According to r2SCAN on r2SCAN+rVV10 geometries, a surface Si atom (bonded to 3 Si, and to O of the adsorbate; level with the adsorbate-free surface's top heavy atom) beside reacted benzaldehyde (turned into C7H7O (with H from the slab, on Si)) on H–Si(100)(2×1) with one Si–H bond per dimer atom (adsorbate coverage of 0.85 per nm²) (remark: other products may be lower) has a ground-state Bader charge of Si of 0.90 e and a final-state partial charge on Si from Bader analysis, including the charge of the core hole of -0.23 e.
According to r2SCAN on r2SCAN+rVV10 geometries, a Si atom (bonded to 2 H and I, and to Si of the surface) of intact adsorbed SiH2I2 on clean NiSi(010) surface (indexed in Pnma with b as the shortest axis) (adsorbate coverage of 0.89 per nm²) (remark: the thin slab distorts; the surface is metastable, as it has a lower form; partly dissociated, with a bond stretched by over 18%; at best metastable, as a reacted form is lower) has a ground-state Bader charge of Si of 1.45 e, a final-state partial charge on Si from Bader analysis, including the charge of the core hole of 0.51 e and an extra electrons in the adsorbate's Bader volumes with the core hole relative to the ground state (overestimate of charge transfer) of 0.96.
According to r2SCAN on r2SCAN+rVV10 geometries, a surface Si atom (bonded to 3 O, and to O of the adsorbate; 1.0 Å below the adsorbate-free surface's top heavy atom) beside reacted atomic O (turned into HO2 (with OH from the slab, on Si)) on α-quartz SiO2(0001) with 9.7 geminal silanols per nm² (coverage 0.70 per nm²) (remark: other products may be lower) has a ground-state Bader charge of Si of 3.21 e and a final-state partial charge on Si from Bader analysis, including the charge of the core hole of 3.45 e.
At the r2SCAN meta-GGA level, an extra Si atom in amorphous WSi2 (relaxed from the largest voids, mean over sites) (remark: a learned potential made the glass) shows a Bader effective charge of Si at the easiest hop's saddle, positive for electron loss of -0.11 e, a Bader volume of Si at the transition state of the easiest hop of 15.4 Å³, a magnetic moment of Si at the saddle point of the lowest-barrier hop of 0.0 μB and a NN distance of Si (saddle point, lowest-barrier hop) of 2.29 Å.
According to r2SCAN on r2SCAN+rVV10 geometries, a Si atom (bonded to N and 3 C; one of 2 alike) of intact adsorbed SiMe3(NHSiMe3) on Ir(111) slab with a p(2×2) array of O adatoms in threefold fcc positions (¼ monolayer) (adsorbate coverage of 0.98 per nm²) has a ground-state Bader charge of Si of 2.87 e, a final-state partial charge on Si from Bader analysis, including the charge of the core hole of 2.16 e, an extra electrons in the adsorbate's Bader volumes with the core hole relative to the ground state (overestimate of charge transfer) of 0.31 and an initial-state ΔBE(Si 2p3/2) range across like atoms (max − min) of 0.27 eV.
According to r2SCAN meta-GGA, the C–vacancy complex (C_Si–V_N) in β-Si3N4 (-1 charge state, on the nitrogen site with 3 silicon neighbors between 1.73 and 1.74 Å) (remark: the vacancy's electrons may be shared out unevenly) has a 2-atom average of the Si net atomic charge (Bader) at 2.9 Å from the defect center of 3.06 e, a Bader effective charge of an individual Si atom at a distance of 3.1 Å from the defect center of 3.07 e, a Bader effective charge of an individual N atom at a distance of 3.3 Å from the defect center of -2.30 e, a Bader effective charge of an individual Si atom at a distance of 3.4 Å from the defect center of 3.07 e, a Bader effective charge of an individual Si atom at a distance of 3.6 Å from the defect center of 3.07 e and a Bader effective charge of an individual N atom at a distance of 3.7 Å from the defect center of -2.31 e.
At the r2SCAN meta-GGA level, a Si vacancy in sinoite (Si2N2O) (in the q = -4 charge state) shows a 2-atom average of the Si net atomic charge (Bader) at 2.7 Å from the defect center of 3.11 e, a Bader effective charge of an individual N atom at a distance of 3.1 Å from the defect center of -2.23 e, a Bader effective charge of an individual Si atom at a distance of 3.3 Å from the defect center of 3.12 e, a Bader effective charge of an individual N atom at a distance of 3.4 Å from the defect center of -2.21 e, a Bader effective charge of an individual Si atom at a distance of 3.4 Å from the defect center of 3.11 e and a Bader effective charge of an individual Si atom at a distance of 3.8 Å from the defect center of 3.11 e.
At the r2SCAN on r2SCAN+rVV10 geometries level, a surface Si atom (bonded to 3 Co and 3 Si, and to O of the adsorbate; 0.1 Å above the adsorbate-free surface's top heavy atom) beside intact adsorbed acetone on clean Si-Co-Si trilayer-terminated CoSi2(111) (adsorbate coverage of 0.91 per nm²) (remark: a bond of the surface opens) shows a ground-state Bader charge of Si of 1.17 e and a final-state partial charge on Si from Bader analysis, including the charge of the core hole of 0.34 e.
At the r2SCAN on r2SCAN+rVV10 geometries level, a surface Si atom (bonded to 2 Si and 4 Ti, and to In of the adsorbate; level with the adsorbate-free surface's top heavy atom; one of 2 alike) beside reacted InMe3 (split into C2H6In (on Si and Ti) and CH3 (on Si)) on bare TiSi2 (001) substrate (C54 phase) (adsorbate coverage of 0.64 per nm²) (remark: the thin slab distorts; the surface is metastable, as it has a lower form; other products may be lower) shows a ground-state Bader charge of Si of -0.64 e, a final-state partial charge on Si from Bader analysis, including the charge of the core hole of -1.17 e and an initial-state ΔBE(Si 2p3/2) range across like atoms (max − min) of 0.09 eV.
According to r2SCAN meta-GGA, Si interstitial in a-W4N (largest interstitial voids as initial sites, relaxed, arithmetic mean over sites) (remark: a learned potential made the glass) has a Bader effective charge of Si at the easiest hop's saddle, positive for electron loss of 0.52 e, a Bader volume of Si at the transition state of the easiest hop of 11.0 Å³, a magnetic moment of Si at the saddle point of the lowest-barrier hop of 0.0 μB and a NN distance of Si (saddle point, lowest-barrier hop) of 1.92 Å.
At the r2SCAN on r2SCAN+rVV10 geometries level, a Si atom (in C2H6Si; bonded to 2 C, and to 3 Cu of the surface) of the adsorbed product of the step SiMe3* → SiMe2* + Me* (earlier: SiMe3(NMe2) dissociates at its bond to NMe2) on bare Cu(111) (coverage 1.14 per nm²) (remark: the product may have lower forms) shows a ground-state Bader charge of Si of 1.60 e, a final-state partial charge on Si from Bader analysis, including the charge of the core hole of 0.58 e and an extra electrons in the adsorbate's Bader volumes with the core hole relative to the ground state (overestimate of charge transfer) of 1.39.
According to r2SCAN on r2SCAN+rVV10 geometries, a surface Si atom (bonded to 3 Si and Ge, and to Al of the adsorbate; 1.8 Å below the adsorbate-free surface's top heavy atom) beside reacted AlMe3 (split into C2H6Al (on Ge and Si) and CH3 (on Si)) on pristine Si0.5Ge0.5(100) with buckled dimers in a p(2×2) arrangement (adsorbate coverage of 0.82 per nm²) (remark: one random arrangement of the alloy; other products may be lower) has a ground-state Bader charge of Si of -0.47 e and a final-state partial charge on Si from Bader analysis, including the charge of the core hole of -1.44 e.